Calculated properties

[r2SCAN+rVV10] a 2-atom W cluster on bare ZrN(100), lowest flat-lying form: shortest W-W distance in the cluster = 2.40 Å, minimum distance to surface N atoms = 1.98 Å, total Bader charge of the cluster = -0.56 e, total Hirshfeld spin moment of the cluster = 1.8 μB, cluster–support adhesion energy, E_adh (gas-phase cluster fixed in the adsorbed geometry as reference, positive for binding) = 6.92 eV
[r2SCAN+rVV10] W_2 cluster on hydroxylated α-Al2O3(0001) with 15.3 bridging OH groups per nm², energetically preferred 3D or upright adsorption geometry (remark: may include a change of the surface itself): shortest W-W distance in the cluster = 2.14 Å, minimum distance to surface O atoms = 2.29 Å, total Bader charge of the cluster = 0.04 e, total Hirshfeld spin moment of the cluster = 0.1 μB, cluster–support adhesion energy, E_adh (gas-phase cluster fixed in the adsorbed geometry as reference, positive for binding) = 1.74 eV
[r2SCAN+rVV10] 4-atom W cluster on the β-Si3N4(10-10) surface terminated by 4.5 NH2 and 4.5 NH per nm², energetically preferred 3D or upright adsorption geometry: shortest W-W distance in the cluster = 2.35 Å, minimum distance to surface H atoms = 2.27 Å, total Bader charge of the cluster = 0.23 e, total Hirshfeld spin moment of the cluster = 0.1 μB, cluster–support adhesion energy, E_adh (gas-phase cluster fixed in the adsorbed geometry as reference, positive for binding) = 4.43 eV
[r2SCAN+rVV10] 6-atom W cluster on TiN(111) capped by 1 ML O occupying the N sites of the following layer, minimum-energy surface-parallel geometry (remark: an idealized termination): shortest W-W distance in the cluster = 2.27 Å, minimum distance to surface O atoms = 1.99 Å, total Bader charge of the cluster = 2.86 e, total Hirshfeld spin moment of the cluster = 0.1 μB, cluster–support adhesion energy, E_adh (gas-phase cluster fixed in the adsorbed geometry as reference, positive for binding) = 9.99 eV
[r2SCAN+rVV10] Ag(111)-supported W2 cluster, minimum-energy surface-parallel geometry: shortest W-W distance in the cluster = 2.13 Å, minimum distance to surface Ag atoms = 2.73 Å, total Bader charge of the cluster = 0.41 e, total Hirshfeld spin moment of the cluster = 0.0 μB, cluster–support adhesion energy, E_adh (gas-phase cluster fixed in the adsorbed geometry as reference, positive for binding) = 4.08 eV
[r2SCAN+rVV10] W_3 cluster adsorbed on the α-cristobalite SiO2(101) surface at a coverage of 4.9 single silanols/nm², minimum-energy surface-parallel geometry (remark: may include a change of the surface itself; the flat form isn't level): shortest W-W distance in the cluster = 2.25 Å, minimum distance to surface O atoms = 2.37 Å, total Bader charge of the cluster = 0.23 e, total Hirshfeld spin moment of the cluster = 0.1 μB, cluster–support adhesion energy, E_adh (gas-phase cluster fixed in the adsorbed geometry as reference, positive for binding) = 1.71 eV
[r2SCAN+rVV10] a 5-atom W cluster on bare TaC(100), lowest flat-lying form: shortest W-W distance in the cluster = 2.45 Å, minimum distance to surface C atoms = 1.97 Å, total Bader charge of the cluster = 0.61 e, total Hirshfeld spin moment of the cluster = 1.6 μB, cluster–support adhesion energy, E_adh (gas-phase cluster fixed in the adsorbed geometry as reference, positive for binding) = 17.88 eV
[r2SCAN+rVV10] Cu(111)-supported W6 cluster, energetically preferred 3D or upright adsorption geometry: shortest W-W distance in the cluster = 2.43 Å, minimum distance to surface Cu atoms = 2.51 Å, total Bader charge of the cluster = 1.15 e, total Hirshfeld spin moment of the cluster = 0.0 μB, cluster–support adhesion energy, E_adh (gas-phase cluster fixed in the adsorbed geometry as reference, positive for binding) = 12.78 eV
[r2SCAN+rVV10] cluster of 5 W atoms on pristine, unpassivated wurtzite ZnO(10-10), minimum-energy surface-parallel geometry (remark: the flat form isn't level): shortest W-W distance in the cluster = 2.37 Å, minimum distance to surface O atoms = 1.90 Å, total Bader charge of the cluster = 1.92 e, total Hirshfeld spin moment of the cluster = 1.5 μB, cluster–support adhesion energy, E_adh (gas-phase cluster fixed in the adsorbed geometry as reference, positive for binding) = 11.79 eV
[r2SCAN+rVV10] a 2-atom W cluster on Ir(111), lowest flat-lying form: shortest W-W distance in the cluster = 2.62 Å, minimum distance to surface Ir atoms = 2.32 Å, total Bader charge of the cluster = 1.37 e, total Hirshfeld spin moment of the cluster = 1.0 μB, cluster–support adhesion energy, E_adh (gas-phase cluster fixed in the adsorbed geometry as reference, positive for binding) = 10.47 eV
[r2SCAN+rVV10] W_2/1T-HfS2 (monolayer), energetically preferred 3D or upright adsorption geometry: shortest W-W distance in the cluster = 2.22 Å, minimum distance to surface S atoms = 2.36 Å, total Bader charge of the cluster = 0.87 e, total Hirshfeld spin moment of the cluster = 1.6 μB, cluster–support adhesion energy, E_adh (gas-phase cluster fixed in the adsorbed geometry as reference, positive for binding) = 3.60 eV